Simulation summary

formula; space group; method; electron phonon coupling lambda; three lowest branches share of lambda [%]; superconducting temperature [K]; superconducting temperature anisotropic [K]; superconducting temperature by McMillan's formula [K]; superconducting temperature by Allen and Dynes formula [K]
orthorhombic SrAu2Al5; Immm, no. 71; PBEsol + SOC; 0.37; 23; 0.13; 0.13; 0.16; 0.16